We ran MACE-MPA-0 (machine-learned potential) on NbTaSrLi2S7 in No. 65 (remark: doubtful: it relaxed to a cell whose proportions differ from the given one's by over 8%) and found that its lowest zone-center optical phonon frequency (negative if imaginary) is -117.9 cm⁻¹. When AlCuTe2 in No. 156 (at 4 GPa) is calculated with DFT-LDA, the lowest zone-center optical phonon frequency (negative if imaginary) is 18.43 cm⁻¹. We ran PBE+D3(BJ) on CuAsBr4 in No. 12 (at 1.5 GPa) and found that its lowest zone-center optical phonon frequency (negative if imaginary) is -38.25 cm⁻¹. When C15 Al2Sc is calculated with GGA-PBEsol, the lowest zone-center optical phonon frequency (negative if imaginary) is 159.6 cm⁻¹. When ferroelectric TaLiO3 (+1.5% uniaxial strain along [11-20], other dimensions held) is calculated with r²SCAN, the lowest zone-center optical phonon frequency (negative if imaginary) is 141.1 cm⁻¹. When LaYO3 in P3m1 (-1.5% biaxial strain in the (10-10) plane) is calculated with GGA-PBEsol, the lowest zone-center optical phonon frequency (negative if imaginary) is 122.3 cm⁻¹. When TiMo in Cmmm is calculated with GGA-PBE, the lowest zone-center optical phonon frequency (negative if imaginary) is 164.4 cm⁻¹. We ran DFT-LDA on Sb3As in R-3m and found that its lowest zone-center optical phonon frequency (negative if imaginary) is 46.86 cm⁻¹. We ran PET-MAD-S 1.6 (machine-learned potential) on PbZrO3 in P4mm (+2% biaxial strain in the (001) plane, other dimensions held) and found that its lowest zone-center optical phonon frequency (negative if imaginary) is -68.16 cm⁻¹. When anti-NiAs-type NbN is calculated with GGA-PBEsol, the lowest zone-center optical phonon frequency (negative if imaginary) is 176.0 cm⁻¹. We ran GGA-PBEsol on AgLu2Ge2 in P4/mbm and found that its lowest zone-center optical phonon frequency (negative if imaginary) is 49.28 cm⁻¹. When rock-salt TiN in Fm-3m (+1.5% biaxial strain in the (110) plane) is calculated with GFN1-xTB (tight binding), the lowest zone-center optical phonon frequency (negative if imaginary) is 245.6 cm⁻¹.